DFT results

Formula, Symmetry, System, Method, Remark, Result, experiment
Ba2Si3O8, P21, -0.75% biaxial strain in the (001) plane, r²SCAN, doubtful, hole mass (harmonic mean over directions) 5.320 m_e, -
Ga3In2P4Sb, No. 8, +2.4% strain applied along the [010] axis, r²SCAN, -, "hole mass (harmonic mean over directions) 0.181 m_e; energy relative to the unstrained cell 4.331 meV/atom; uniaxial stress, positive in tension 2.460 GPa", -
Ag4Zn2TiGeS8, C2, -, r²SCAN, -, hole mass (harmonic mean over directions) 1.249 m_e, -
WMo3S6Se2, Imm2, +5.4% shear strain between [001] and [100], rev-vdW-DF2, -, hole mass (harmonic mean over directions) 0.811 m_e; energy relative to the unstrained cell 13.81 meV/atom; shear stress 4.396 GPa, -
Zn2CaCs2S4, No. 12, -, r²SCAN, doubtful, hole mass (harmonic mean over directions) 0.887 m_e, -
K2Au2TiSe4, C222, -, TASK, -, hole mass (harmonic mean over directions) 0.574 m_e; median energy of the optical transitions 5.186 eV, -
CSe2, No. 136, under 1 GPa pressure, r2SCAN+D3(BJ), doubtful, hole mass (harmonic mean over directions) 0.720 m_e, -
MgGe2O5, No. 2, -, PBEsol, -, hole mass (harmonic mean over directions) 2.736 m_e, -
Mg3ZnPb2S4Se2, P1, +1.5% biaxial strain in the (001) plane, r²SCAN, doubtful, hole mass (harmonic mean over directions) 1.352 m_e, -
LaY3Hf4O14, R-3m, -1.5% biaxial strain in the (0001) plane, r²SCAN, doubtful, hole mass (harmonic mean over directions) 0.778 m_e, -
CrRbS2O8, No. 147, -, PBEsol, doubtful, hole mass (harmonic mean over directions) 8.813 m_e, -
C2I4O2Pt2, No. 15, "+1.6% biaxial strain in (010), no Poisson relaxation", HSE06+D3(BJ), doubtful, hole mass (harmonic mean over directions) 1.793 m_e, -
Sr3NbN3, Cmcm, on the lattice of Ca3NbN3, PBEsol, doubtful, hole mass (harmonic mean over directions) 1.448 m_e, -
alpha-quartz SiO2, No. 154, -, PBEsol, doubtful, hole mass (harmonic mean over directions) 3.308 m_e, -
Mo2SSeTe2, No. 160, -, GAM, -, hole mass (harmonic mean over directions) 1.091 m_e, -
TiHfO4, No. 113, "+1% biaxial strain in (001), no Poisson relaxation", LDA, -, hole mass (harmonic mean over directions) 2.649 m_e, -
AlIn3P3Sb, No. 6, -, EV93, -, hole mass (harmonic mean over directions) 0.184 m_e, -
tetragonal TiBaO3, -, -, PBEsol, doubtful, hole mass (harmonic mean over directions) 1.157 m_e, -
MgTl2CdF6, P4/mmm, at 6 GPa, GAM, doubtful, hole mass (harmonic mean over directions) 1.783 m_e, -
ZnSe, No. 186, -, PBEsol, -, hole mass (harmonic mean over directions) 0.234 m_e, "ZnSe (phase not stated): hole mass = 0.6 m_e (300 K, zincblende and wurtzite not distinguished)"
CO2, No. 205, -, LDA, doubtful, hole mass (harmonic mean over directions) 5.193 m_e, -
TeAsCl, No. 156, -, rev-vdW-DF2, -, hole mass (harmonic mean over directions) 0.732 m_e; shear modulus (Hill average) 19.25 GPa; Young's modulus (Hill average) 48.04 GPa; elastic constant C11 78.71 GPa; elastic constant C12 19.34 GPa, -
C5FeSe5, C2/c, -, rVV10, -, hole mass (harmonic mean over directions) 1.116 m_e, -
NaLi2AcBi2, P-3m1, -, PBEsol, doubtful: the gap is so narrow that the bands may be inverted, hole mass (harmonic mean over directions) 0.163 m_e, -
Si4SO7, No. 146, -, r²SCAN, -, hole mass (harmonic mean over directions) 1.318 m_e, -
GaCdPSe, No. 160, -, rSCAN, -, hole mass (harmonic mean over directions) 0.216 m_e, -
AlInCu2S2Se2, No. 1, -, PBEsol, -, hole mass (harmonic mean over directions) 0.382 m_e, -
Sr2Ca2AsBiO, No. 107, -, HLE17, doubtful, hole mass (harmonic mean over directions) 0.362 m_e, -
orthorhombic Bi2S3, -, -1% strain applied along the [001] axis, rev-vdW-DF2, -, "hole mass (harmonic mean over directions) 1.196 m_e; energy relative to the unstrained cell 0.462 meV/atom; uniaxial stress, positive in tension -0.560 GPa", -
TiZnBr6, No. 225, -, PBEsol+U, doubtful, hole mass (harmonic mean over directions) 0.955 m_e, -
Lu2CN2O2, P-3m1, -, r²SCAN, -, hole mass (harmonic mean over directions) 2.092 m_e; shear modulus (Hill average) 22.41 GPa; Young's modulus (Hill average) 63.80 GPa; elastic constant C11 196.4 GPa; elastic constant C12 101.9 GPa, -
Pt2ZrS4Se2, No. 156, -, r2SCAN+rVV10, -, hole mass (harmonic mean over directions) 1.113 m_e; median energy of the optical transitions 2.715 eV, -